Within DFT-PBEsol, a cubic Ti$_{3}$NbCo$_{8}$Al$_{4}$(2 1 1) slab (Pm-3m) is found to have a surface energy of 2.72 J/m².

a tetragonal KCo$_{2}$S$_{2}$(0 0 1) slab (I4/mmm) was studied in DFT-r2SCAN, where its surface energy equals 0.40 J/m².